Simulation summary

compound	case	method	remark	average phonon-defect relaxation rate 1/τ at 2 THz, force-constant change only [ns⁻¹]	average phonon-defect relaxation rate 1/τ at 3 THz, force-constant change only [ns⁻¹]	average phonon-defect relaxation rate 1/τ at 4 THz, force-constant change only [ns⁻¹]	average phonon-defect relaxation rate 1/τ at 6 THz, force-constant change only [ns⁻¹]	average phonon-defect relaxation rate 1/τ at 8 THz, force-constant change only [ns⁻¹]	average phonon-defect relaxation rate 1/τ at 12 THz, force-constant change only [ns⁻¹]
3C-carborundum	fluorine-on-carbon substitution (F_C), charge state +2, 1 unpaired electron, free-carrier scattering neglected, defect concentration 1 × 10²⁰ cm⁻³	r2SCAN + T-matrix and Boltzmann transport	this method missed its lab check on dopants that give free carriers; the defect's scattering is probably a little low; leaves out scattering by the defect's spin or reorientation; rough, as an atom is too loosely held to be harmonic	7.8	780	67	73	160	86